Simulation summary

We ran HSE06 on the Ba(Ti) defect in tetragonal perovskite TiPbO3 and found that its distance from the Ba atom to its nearest neighbour, O (charge 0) is 2.47 Å, its displacement of the Ba atom from the lattice site (charge 0) is 0.75 Å, its distance from the Ba atom to its nearest neighbour, O (charge -2) is 2.34 Å and its displacement of the Ba atom from the lattice site (charge -2) is 0.32 Å.